Calculated properties

## Fe₂HfSb₂Ta (I4̄2d)
GGA-PBE results
calculated band gap: 0.00 eV

## CuF₆NiRb (F4̄3m)
r²SCAN results
calculated band gap: 0.35 eV